Computed values

reaction Rh(CH2CHCHCH2)(Cp)* → Rh(CH2CHCHCH2)* + (Cp)* on Rh(111) precovered with 7.6 CO per nm², A = 1.57 nm² by harmonic transition-state theory on rev-vdW-DF2 (remark: this method missed its lab check on clean surfaces' barriers; an adsorbate's ring lies on the surface, and has nearly left its metal; may be too fast, as any rise to the separated fragments isn't counted) => 200 °C forward rate constant, log10(k/s⁻¹) 12.0, 300 °C forward rate constant, log10(k/s⁻¹) 12.2, 400 °C forward rate constant, log10(k/s⁻¹) 12.3
Nb in place of one Ru atom 0.3 Å below the Ru(10-11) surface by BEEF-vdW on rescaled rev-vdW-DF2 geometries (remark: the same calculation in rev-vdW-DF2 missed its lab check on pure metals) => substitutional formation energy E_form (Nb supplied by solid niobium, Ru removed to solid ruthenium) -0.67 eV, energy of segregation from the corresponding site 4.4 Å deep to this site (negative if favorable) -0.04 eV
Ta at the bcc W Σ9 (114)[1-10] symmetric tilt GB, solute coverage of one atom per 0.85 nm² by r2SCAN (remark: this method missed its lab check) => solute binding energy at the most stable site relative to a substitutional site in bulk W, negative if bound -0.67 eV
amorphous Ga-Zn oxide (Ga:Zn = 5:1), O atom (of a hydroxyl; neighbours Ga at 2.01 Å (which has 4 O), Ga at 2.01 Å (3 O); H at 0.970 Å; 0.97 Å from the defect) at interstitial H (charge -1; as a hydroxyl; nearest metals Ga at 2.4 Å, Ga at 2.5 Å, Ga at 2.6 Å, Ga at 3.1 Å and Ga at 3.2 Å) by LAK on r2SCAN geometries (remark: such values missed their lab check; a learned potential made the glass; metals trap two of the electrons; includes a lasting rearrangement of the glass) => ¹⁷O QCC (C_Q) -7.00 MHz, quadrupole asymmetry parameter η 0.37
reaction SiH3Cl* → SiH3* + Cl* on Ru/Si-terminated CsCl-type RuSi(110) precovered with 14.4 Si per nm², A = 0.97 nm² by RPBE//rev-vdW-DF2 (remark: the reactant is unbound in this method, so this means little) => activation energy from the adsorbed reactant 1.06 eV
amorphous SiO2 on amorphous InGaZnO4, W on Ga's site with added H (charge +3; spin moment 1 μB; 6.8 Å into the amorphous InGaZnO4 from the interface; nearest its centre are O at 1.1 Å, H at 1.5 Å and W at 1.5 Å) in a stack by PBEsol on HSE06 geometries (remark: atoms' shifts narrowly missed their lab check; one small model of the interface; includes a wider rearrangement of the stack; an unsure alignment) => defect-induced initial-state ΔEB(O 1s) for one atom at a distance of 3.9 Å from the defect center 0.66 eV, defect-induced initial-state ΔEB(O 1s) for one atom at a distance of 4.0 Å from the defect center 0.66 eV, defect-induced initial-state ΔEB(Ga 2p) for one atom at a distance of 4.1 Å from the defect center 0.57 eV, defect-induced initial-state ΔEB(Zn 2p) for one atom at a distance of 4.3 Å from the defect center 0.80 eV, defect-induced initial-state ΔEB(Zn 2p) for one atom at a distance of 4.4 Å from the defect center 0.42 eV
m-hafnium oxide, pair made of a tin-for-hafnium substitution and interstitial hydrogen, N↑ − N↓ equivalent to 1 μB at q = 0 and 0 μB at q = -1, higher-lying local minimum at q = 0 by HSE06 (remark: one charge is never the lowest (negative U); it has rearranged away from the named sites; the host also self-traps holes; such energies were too low in their lab check) => vertical transition energy for radiative hole capture, initial charge state -1 1.03 eV, vertical optical ionization energy, hole to the valence band, initial charge state 0 4.53 eV
hydroxylated bixbyite In2O3(111) with 3.4 bridging OH per nm², etch step *In + *OH + HCl(g) + H2O(g) → *In-Cl + H2O(g) + H2O(g) (HCl turning OH into H2O, with H2O as the proton's relay), in-plane cell area of 1.78 nm² by r2SCAN+rVV10 => outward surface dipole change per cell from before to after the step, with any gas-phase product removed -0.33 e Å
amorphous hydrogenated silicon with 10 at.% hydrogen content (simulated as H12Si108), reaction Si-H + CH3OH → Si-OCH3 + H2 of one molecule with one Si-H bond, for a typical Si–H bond of 1.5 Å, d(Si–H) = 1.50 Å and d(Si–Si) = 2.38, 2.39, 2.41 Å at the attacked Si, departing H coordinated to 1 Si by rev-vdW-DF2 on r2SCAN+rVV10 geometries (remark: the same calculation in r2SCAN+rVV10 missed its lab check on reaction energies; a learned potential made the glass; some cells of the glass have a lower form) => energy change on reaction (starting from the free gas and the empty glass, by-product lost to the gas phase, negative if energetically favoured) 0.11 eV
bare Ge(100), with buckled dimers (p(2×2)), band of the Ge-O stretch of O bonded to Ge and Mo (one mode per cell) at the reacting site before the step MoO2Cl* → MoO2* + Cl* (earlier: MoO2Cl2 dissociates at its bond to Cl), 1.3 nm² cell by r2SCAN+rVV10 (remark: not checked against measurements) => absolute IR intensity A per cell (E-field perpendicular to the surface) 6.0 km/mol
HZO (space group Pc), yttrium-for-hafnium substitution, polar orthorhombic phase, Hf and Zr in alternate (001) planes, charge +1, spin 1, about C1 symmetry, nucleus: Zr with 7 O at 2.06 to 2.24 Å, 4.21 Å from the atom with the most spin by r2SCAN on HSE06 geometries (remark: a lower, rearranged state exists; the defect's images may have set the spin's place; the isotropic part is numerically unsure by about 3 MHz; the isotropic part lacks core polarization; in a test radical the isotropic part was over 25% off the all-electron value) => ⁹¹Zr isotropic hyperfine coupling constant 5.82 MHz
a bilayer of GaSe-type In2SSe (Se-In-In-S from the bottom) on GaSe-type In2SSe (S-In-In-Se from the bottom) with its upper layer shifted 7/12 of the cell's long diagonal from AbbA AccA stacking, sites lettered from the bottom, anions in capitals, AbbA BaaB is at 1/3 by r2SCAN+rVV10 (remark: not checked against measurements) => E − E(AbbA BaaB) 12.28 meV per unit cell, van der Waals gap (distance between facing atomic planes) 3.221 Å
2×1-reconstructed Si(001) with all other surface sites terminated by H, reaction GeH3SiH3(g) → GeH2SiH3* + H* (dissociative adsorption) at the two atoms of one dimer (bare Si and bare Si), simulation cell of area 2.36 nm² by r2SCAN+rVV10 (remark: this method missed its lab check on barriers) => E(TS) − E(adsorbed reactants) 0.21 eV, ETS relative to the separated reactants -0.31 eV, activation energy of the backward reaction 2.39 eV, effective barrier (largest climb from any state to a later one along the reaction path) 0.21 eV
AlH(CH3)2(ads) → AlH(CH3)(ads) + CH3(ads) on RuAl(100) (Al termination, F precoverage 13.0 nm⁻²), A = 1.07 nm² by RPBE//rev-vdW-DF2 (remark: the barrier may be too high, as the path starts above the reactants' lowest state; the saddle has no imaginary mode on a rigid slab; the surface itself rearranges; the layer rearranges into a higher form than its reference, and a lower one may exist; the saddle is mainly another motion than the bond's breaking; it binds differently on the clean surface) => ΔΔE_TS (covered − clean, each vs. gas phase) 1.47 eV
amorphous In-Ga oxide (In:Ga = 1:2), metal with a share of the trapped electrons at an O vacancy (charge 0) by HSE06 ΔSCF on r2SCAN geometries (remark: not checked against measurements; a learned potential made the glass; some sites may ionize in a larger cell; some sites include a lasting rearrangement of the glass) => average In 3d chemical shift at 25 indium sites from the mean indium binding energy in the defect-free film -0.36 eV, lowest In 3d binding energy shift among 25 In sites with respect to the In average in the defect-free film -1.26 eV, maximum ΔEB(In 3d) over 25 In-occupied sites, referenced to the mean for In in the defect-free film 0.02 eV, site-to-site variation (1σ) in the In 3d core-level shift across the 25 sites where the atom in question is In 0.34 eV, average In 3d chemical shift for indium bonded to 3 O (5 sites, relative to the mean indium binding energy in the defect-free film) -0.12 eV, average In 3d chemical shift for indium bonded to 4 O (14 sites, relative to the mean indium binding energy in the defect-free film) -0.44 eV
the reaction AlHCl* → AlCl* + H* on Al-terminated Ni2Al3(10-11) by optB88-vdW//rev-vdW-DF2 (remark: the same calculation in rev-vdW-DF2 missed its lab check) => activation energy from the adsorbed reactant 0.33 eV